Computed values

Task: estimate the r²SCAN result for Mo replacing vanadium (Mo_V) in orthorhombic V2TaGe6 (#21) (1 in 8).
Answer: density of states within about 0.4 eV of the Fermi level 0.416 states/eV per atom

Q: What does rVV10 give for rhombohedral Ta4GeS7 (#160) (middle pair)?
A: The density of states within about 0.4 eV of the Fermi level is 0.586 states/eV per atom and the interaction energy of the pair (negative for attraction) is 0.034 eV.

Task: estimate the r2SCAN+rVV10+SOC result for a neutral vacant Zn site (VZn) (site 1 of 3) in tetragonal Zn3IrSc4 (#123) (32-atom cell, from the pure elements).
Answer: defect formation energy 1.6 eV

Task: estimate the SOGGA result for Rh replacing Ir (RhIr) (next to 12 Ir) in tetragonal CuIr3 (#123) (8.33% Rh).
Answer: density of states within about 0.4 eV of the Fermi level 0.836 states/eV per atom

Task: estimate the r²SCAN result for hexagonal PtTmP (#187).
Answer: density of states within about 0.2 eV of the Fermi level 2.037 states/eV per atom, mean Fermi velocity 1.312 10⁵ m/s, spin polarisation near the Fermi level -80.88 % and largest spin moment on one atom 1.593 μB

Q: What does HSE give for tetragonal AuCo2Zr2 (#127) (remark: doubtful: it includes the strain energy of another functional's geometry)?
A: The energy of formation is -0.2 eV/atom.

Q: What does rVV10 give for the monoclinic Bi2Mg(100) surface (#12) (10.2 Å film) (remark: doubtful: it includes the strain energy of another functional's geometry)?
A: The surface energy is 0.4 J/m2.

Q: What does PET-MAD-S 1.6 (machine-learned potential) give for Te replacing P (TeP) (8-fold site) in orthorhombic Pd4Zr3P4 (#71) (1 in 12)?
A: The substitution energy is 1.3 eV.